Calculated properties

indium zinc oxide (amorphous, 1 In per 2 Zn), Zn atom (bonded to 4 O; 2.59 Å from the defect) at interstitial H (charge +1; as a hydroxyl; nearest metals Zn at 2.3 Å, Zn at 2.4 Å, Zn at 2.6 Å, Zn at 2.6 Å and Zn at 2.6 Å) by LAK on r²SCAN geometries (remark: such values missed their lab check; a learned potential made the glass) -> ⁶⁷Zn NMR quadrupolar coupling parameter C_Q 25.4 MHz
amorphous Ga-Zn oxide (Ga:Zn = 1:5), Zn atom (bonded to 4 O; 2.63 Å from the defect) at interstitial H (charge +1; as a hydroxyl; nearest metals Zn at 2.4 Å, Zn at 2.5 Å, Zn at 2.5 Å, Zn at 2.6 Å and Zn at 2.6 Å) by r2SCAN (remark: such values missed their lab check; a learned potential made the glass) -> ⁶⁷Zn NMR quadrupolar coupling parameter C_Q 17.5 MHz, ηQ 0.50
amorphous In-Zn oxide (In:Zn = 1:1), Zn atom (bonded to 4 O; 3.39 Å from the defect) at an O vacancy (charge 0; the missing O was bonded to 1 In and 2 Zn; nearest metals Zn at 1.7 Å, In at 1.8 Å, Zn at 2.3 Å, Zn at 3.4 Å and Zn at 3.5 Å) by r2SCAN (remark: such values missed their lab check; a learned potential made the glass; the structure isn't a minimum in HSE06) -> ⁶⁷Zn NMR quadrupolar coupling parameter C_Q -29.1 MHz, ηQ 0.35
gallium zinc oxide (amorphous, 1 Ga per 2 Zn), Zn atom (bonded to 4 O; 3.47 Å from the defect) at an O vacancy holding one H (charge +1; as H on metal; the missing O was bonded to 1 Ga and 3 Zn; nearest metals Ga at 1.8 Å, Zn at 2.0 Å, Zn at 2.3 Å, Zn at 3.1 Å and Ga at 3.4 Å) by LAK on r²SCAN geometries (remark: such values missed their lab check; a learned potential made the glass; includes a lasting rearrangement of the glass) -> ⁶⁷Zn NMR quadrupolar coupling parameter C_Q 25.4 MHz
amorphous multicomponent oxide with In, Ga and Zn cations in a mole ratio of 1:1:4, Zn atom (bonded to 4 O at 1.94 to 2.02 Å) (the lower in coupling of 2 such), pristine structure from quench run 6 by LAK on r²SCAN geometries (remark: such values missed their lab check; a learned potential made the glass; the sign means little, as η is near 1) -> ⁶⁷Zn NMR quadrupolar coupling parameter C_Q -12.2 MHz
gallium zinc oxide (amorphous, 1 Ga per 1 Zn), Zn atom (bonded to 4 O at 1.95 to 2.05 Å) (the higher in coupling of 2 such), pristine structure from quench run 5 by LAK on r²SCAN geometries (remark: such values missed their lab check; a learned potential made the glass) -> ⁶⁷Zn NMR quadrupolar coupling parameter C_Q 14.9 MHz
gallium zinc oxide (amorphous, 2 Ga per 1 Zn), Zn atom (bonded to 6 O at 1.97 to 2.37 Å), pristine structure from quench run 3 by LAK on r²SCAN geometries (remark: such values missed their lab check; a learned potential made the glass) -> ⁶⁷Zn NMR quadrupolar coupling parameter C_Q 12.3 MHz
amorphous multicomponent oxide with In, Ga and Zn cations in a mole ratio of 1:1:2, Zn atom (bonded to 5 O; 3.91 Å from the defect) at an O vacancy (charge 0; the missing O was bonded to 2 Ga and 1 Zn; nearest metals Zn at 1.5 Å, Ga at 1.8 Å, Ga at 2.1 Å, Zn at 3.1 Å and Zn at 3.3 Å) by HSE06 on r²SCAN geometries (remark: such values missed their lab check; a learned potential made the glass; includes a lasting rearrangement of the glass; the sign means little, as η is near 1) -> ⁶⁷Zn NMR quadrupolar coupling parameter C_Q 28.6 MHz
amorphous InGaZnO4 generated with a cooling rate of 270 K/ps, Zn atom (neighbours O at 1.93, 1.98, 2.02 and 2.11 Å; nearest metal Ga at 2.75 Å; 2.3 Å from the defect) at interstitial H (charge +1; as a hydroxyl; nearest metals Zn at 2.3 Å, Zn at 2.6 Å, In at 2.7 Å, Ga at 2.7 Å and Zn at 2.7 Å) by r2SCAN (remark: such values missed their lab check; a learned potential made the glass) -> ⁶⁷Zn NMR quadrupolar coupling parameter C_Q 21.2 MHz, ηQ 0.69
amorphous In-Zn oxide (In:Zn = 1:5), Zn atom (bonded to 4 O; 2.88 Å from the defect) at interstitial H (charge -1; as a hydroxyl; nearest metals Zn at 2.4 Å, Zn at 2.5 Å, Zn at 2.7 Å, Zn at 2.8 Å and In at 2.8 Å) by HSE06 on r²SCAN geometries (remark: such values missed their lab check; a learned potential made the glass; it may ionize in a larger cell; metals trap two of the electrons, and in HSE06 such forms are almost never as stable as charge +1; includes a lasting rearrangement of the glass) -> ⁶⁷Zn NMR quadrupolar coupling parameter C_Q 18.3 MHz
amorphous multicomponent oxide with In, Ga and Zn cations in a mole ratio of 5:1:3, Zn atom (bonded to 5 O; 2.48 Å from the defect) at interstitial H (charge -1; as a hydroxyl; nearest metals In at 2.3 Å, Zn at 2.5 Å, In at 2.5 Å, In at 2.7 Å and Zn at 3.0 Å) by HSE06 on r²SCAN geometries (remark: such values missed their lab check; a learned potential made the glass; metals trap two of the electrons, and in HSE06 such forms are almost never as stable as charge +1; includes a lasting rearrangement of the glass) -> ⁶⁷Zn NMR quadrupolar coupling parameter C_Q -24.6 MHz
amorphous multicomponent oxide with In, Ga and Zn cations in a mole ratio of 2:1:3, Zn atom (bonded to 4 O; 3.12 Å from the defect) at an O vacancy (charge +2; the missing O was bonded to 2 In and 1 Zn; nearest metals Zn at 2.1 Å, In at 2.4 Å, In at 2.8 Å, Zn at 3.1 Å and Zn at 3.1 Å) by LAK on r²SCAN geometries (remark: such values missed their lab check; a learned potential made the glass; includes a lasting rearrangement of the glass) -> ⁶⁷Zn NMR quadrupolar coupling parameter C_Q 16.7 MHz
amorphous multicomponent oxide with In, Ga and Zn cations in a mole ratio of 4:1:1, Zn atom (bonded to 4 O; 3.46 Å from the defect) at an O vacancy (charge +2; the missing O was bonded to 2 In, 1 Ga and 1 Zn; nearest metals Zn at 2.2 Å, Ga at 2.3 Å, In at 2.5 Å, In at 2.5 Å and Ga at 3.2 Å) by r2SCAN (remark: such values missed their lab check; a learned potential made the glass; includes a lasting rearrangement of the glass) -> ⁶⁷Zn NMR quadrupolar coupling parameter C_Q -13.2 MHz, ηQ 0.45
indium zinc oxide (amorphous, 1 In per 3 Zn), Zn atom (neighbours O at 1.96, 2.08, 2.09 and 2.22 Å; H at 1.88 Å; nearest metal Zn at 2.96 Å; 1.88 Å from the defect) at an O vacancy holding one H (charge +1; as H on metal; the missing O was bonded to 4 Zn; nearest metals Zn at 1.9 Å, Zn at 2.0 Å, Zn at 2.0 Å, Zn at 3.0 Å and Zn at 3.5 Å) by HSE06 on r²SCAN geometries (remark: such values missed their lab check; a learned potential made the glass) -> ⁶⁷Zn NMR quadrupolar coupling parameter C_Q 13.3 MHz, ηQ 0.74
amorphous multicomponent oxide with In, Ga and Zn cations in a mole ratio of 1:3:6, Zn atom (bonded to 4 O at 1.90 to 2.02 Å), pristine structure from quench run 7 by r²SCAN with semicore states (remark: such values missed their lab check; a learned potential made the glass) -> ⁶⁷Zn NMR quadrupolar coupling parameter C_Q -15.4 MHz
amorphous In-Zn oxide (In:Zn = 5:1), Zn atom (bonded to 5 O; 2.66 Å from the defect) at interstitial H (charge +1; as a hydroxyl; nearest metals Zn at 2.4 Å, In at 2.6 Å, Zn at 2.7 Å, In at 2.7 Å and In at 2.8 Å) by r2SCAN (remark: such values missed their lab check; a learned potential made the glass) -> ⁶⁷Zn NMR quadrupolar coupling parameter C_Q -13.1 MHz, ηQ 0.71